Simulation summary

Calculations on a monoclinic Nb₂Se (001)/trigonal BaMg₂As₂ (101̄1) junction with r²SCAN+rVV10 yield a minimum atom–atom distance between film and substrate of 2.73 Å and an interfacial dipole of 0.418 eV.
Calculations on the a-Hf₀.₇Sc₀.₃O₁.₈₅–GaN interface with r²SCAN with hybrid band edges (remark: a learned potential made the glass) yield a hole injection barrier of 1.11 eV.
Calculations on a tetragonal WSi₂ (001)/rock-salt LiF (100) junction with r²SCAN+rVV10 yield a minimum atom–atom distance between film and substrate of 1.75 Å and an interfacial dipole of 1.94 eV.
Calculations on a zinc-blende BeTe (100)/monoclinic Ba₂ZnO₃ (001) junction with r²SCAN+rVV10 with HSE06 band edges yield a barrier height for holes going from BeTe to Ba₂ZnO₃ of 2.59 eV and a barrier height for electrons going from Ba₂ZnO₃ to BeTe of 0.507 eV.